Simulation summary

MnFeNi$_2$ (No. 65), -1.2% biaxial strain in the (100) plane; DFT (PBEsol); distance from Mn to its farthest first-shell neighbor: 2.489 angstrom; relative change in the (100) interplanar spacing: 0.740 %
MnFe2Co (Pmmm), -0.75% uniaxial strain along [100]; DFT (PBE); distance from Mn to its farthest first-shell neighbor: 2.455 angstrom; mean ε$_{trans}$: 0.277 %
MnFeNi (No. 44), +1.2% biaxial strain in the (001) plane; DFT (PBEsol) (remark: doubtful); distance from Mn to its farthest first-shell neighbor: 2.462 angstrom; relative change in the (001) interplanar spacing: -0.764 %
orthorhombic MnNiGe (No. 62), +3.6% uniaxial strain along [010]; DFT (PBE); distance from Mn to its farthest first-shell neighbor: 3.241 angstrom
MoMn$_5$Ir$_2$ (No. 38), -0.8% biaxial strain in the (010) plane; DFT (PBEsol); distance from Mn to its farthest first-shell neighbor: 2.785 angstrom; relative change in the (010) interplanar spacing: 0.608 %
MnFeAlAs (P21), +2% uniaxial strain along [100]; DFT (PBEsol); distance from Mn to its farthest first-shell neighbor: 2.999 angstrom; mean ε$_{trans}$: -0.467 %
Mn$_3$Co$_2$Ni$_7$ (No. 10), -0.8% biaxial strain in the (001) plane; DFT (PBEsol); distance from Mn to its farthest first-shell neighbor: 2.510 angstrom; relative change in the (001) interplanar spacing: 0.535 %
Cd$_2$MnSeTe$_2$ (No. 44); DFT (PBEsol); distance from Mn to its farthest first-shell neighbor: 2.699 angstrom
MnAu2 (I4/mmm), +3% biaxial strain in the (001) plane, other dimensions held; DFT (PBEsol) (remark: doubtful); distance from Mn to its farthest first-shell neighbor: 2.945 angstrom
β-manganese pyrovanadate, +3% uniaxial strain along [100]; DFT (r2SCAN); distance from Mn to its farthest first-shell neighbor: 2.248 angstrom; mean ε$_{trans}$: -0.930 %
Ruddlesden–Popper Ca$_3$Mn$_2$O$_7$ (No. 36), -1.5% uniaxial strain along [001]; DFT (r2SCAN); distance from Mn to its farthest first-shell neighbor: 1.929 angstrom; mean ε$_{trans}$: 0.418 %
MnFe2Pt4Ni5 (Pmmm), +2% uniaxial strain along [100]; DFT (PBEsol); distance from Mn to its farthest first-shell neighbor: 2.614 angstrom; mean ε$_{trans}$: -0.690 %